O interstitial near the amorphous Al₂O₃/bixbyite In₂O₃(001) interface, 5.0 Å from interface 1 in a-Al₂O₃, coordinated by 2 Al and 1 O in the 0 charge state and by 3 Al in the -2 charge state by HISS (remark: one site in one model; its depth differs with its charge; the same calculation in HSE06 missed its lab check) -> effective U for charge state -1 -1.00 eV
vacant O site near the interface of SiO₂ on both polar faces of Al₀.₂₅Ga₀.₇₅N, 2.6 Å into amorphous SiO₂ from interface 1 (metal-polar Al₀.₂₅Ga₀.₇₅N(0001)/SiO₂), site bonded to 2 Si by r2SCAN meta-GGA (remark: one site in one model; the same calculation in HSE06 missed its lab check) -> effective U for charge state +1 -0.81 eV